- trigonal ZrHf$_{2}$CN$_{2}$ (space group #156), neutral hafnium monovacancy (V$_\text{Hf}$) (next to 3 C and 3 N), 24-atom cell, chemical potentials of the pure elements: PBE formation energy 4.5 eV
- orthorhombic AlInSbAs (space group #31): PBE atomic volume 29 A^3/atom
- ordered Sn$_{0.5}$Ge$_{0.5}$S, aluminum incorporated on the tin sublattice (Al$_\text{Sn}$) in a sheet, with 25% aluminum: PW91 net μ$_{spin}$ per cell 1 μB, largest atomic spin magnetic moment 0.137 μB
- orthorhombic Ni$_{2}$Pt$_{2}$Co (space group #44), (010) surface, thickness t = 3.6 Å: r2SCAN (remark: doubtful: it includes the strain energy of another functional's geometry) E$_{surf}$ 2.1 J m⁻²